First-principles data

- uncovered (110) face of molybdenum, surface Mo atom (bonded to 10 Mo, and to Ti and I of the adsorbate; level with the adsorbate-free surface's top heavy atom; one of 2 alike) beside intact adsorbed TiI4, coverage 0.89 per nm²: r2SCAN ΔSCF on r2SCAN+rVV10 geometries (remark: its lab check passed, but had no case like this; partly dissociated, with a bond stretched by over 18%; at best metastable, as a reacted form is lower) Mo 3d5/2 binding energy (referenced to the Fermi level, calibrated to one measured line) 227.49 eV, Mo 3d5/2 binding energy shift relative to the substrate peak -0.41 eV, initial-state part of BE(Mo 3d5/2) − BE(substrate Mo 3d5/2) -0.37 eV, final-state (screening) contribution to the Mo 3d5/2 binding energy shift from the substrate line -0.04 eV
- α-cristobalite SiO2(101) with 4.9 single silanols per nm², band of the antisymmetric C-H stretch of CH3 bonded to Si (4 modes per cell) at the reacting site after the step O-H* + SiMe3(NEt2) → O-SiMe2(NEt2)* + CH4, 1.6 nm² cell: r2SCAN+rVV10 (remark: not checked against measurements; the product may have lower forms) out-of-plane IR intensity per cell 11 km/mol
- tetragonal TiAl (P4/mmm), L10 structure, in tension along [101], other stresses relaxed: DFT (r2SCAN) (remark: run without spin, though a magnetic state lies lower at the highest stress) minimum acoustic wave modulus ρv_min² (12.5% strain in tension) 11.7 GPa
- amorphous In-Ga mixed oxide with a molar In-to-Ga ratio of 1:5, Ga atom (bonded to 4 O; 2.56 Å from the defect) at interstitial H (charge +1; as a hydroxyl; nearest metals Ga at 2.3 Å, Ga at 2.5 Å, In at 2.5 Å, Ga at 2.6 Å and Ga at 3.0 Å): DFT (r2SCAN) (remark: such values missed their lab check; a learned potential made the glass) gallium-71 quadrupolar coupling C_Q -18.4 MHz, quadrupole asymmetry parameter η 0.56